Computed values

Q: What does GGA-PBEsol give for PdPt4S8 (R-3m, #166)?
A: The D(E) averaged from about 0.4 eV below to about 0.4 eV above EF is 0.188 states/eV per atom.

Q: What does r2SCAN+SOC give for a gallium substitutional on silicon (Ga_Si) in Co3SiTa2 (P6_3/mmc, #194) (1/6 substitution) (remark: doubtful: it includes the strain energy of another functional's geometry)?
A: The ΔE_sub is 1.29 eV.

Task: estimate the PET-OMat-S (machine-learned potential) result for the (001) face of BeP2 (P4_12_12, #92) (thickness t = 4.2 Å).
Answer: surface energy 0.72 J m-2

Q: What does r²SCAN give for a neutral cobalt monovacancy (V_Co) in AlCoPdSc (F-43m, #216) (32-site supercell)?
A: The D(E) averaged from about 0.4 eV below to about 0.4 eV above EF is 0.366 states/eV per atom, the spin polarisation near the Fermi level is 33.00 %, the total spin moment per cell is 6.062 μB and the maximum spin magnetic moment on a single atom is 1.413 μB.

Task: estimate the PET-OMAD-S (machine-learned potential) result for Ti5Si (Cmmm).
Answer: atomic volume 15.6 Å3/atom

Q: What does GGA-PBEsol give for the (110) face of MgTe4Y2 (C2/m, #12) (thickness t = 12.2 Å)?
A: The electron affinity is 4.04 eV.

Task: estimate the HSE result for Bi substituting for Ca in Ca2Nb2O7 (C2/m) (1 in 6).
Answer: calculated largest spacing between adjacent energy levels near the Fermi level 3.298 eV, calculated HOMO-LUMO gap 0.478 eV and total spin moment per cell 1 μB
Measurements on undoped Ca2Nb2O7 (phase not stated) find a band gap of 4.3 eV (powder).

Task: estimate the DFT-LDA result for neutral lithium in an interstitial position (Li_i) in Cs3FH2 (P-3m1, #164) (24-site supercell) (remark: doubtful).
Answer: total spin moment per cell 0.191 μB and maximum spin magnetic moment on a single atom 0.003 μB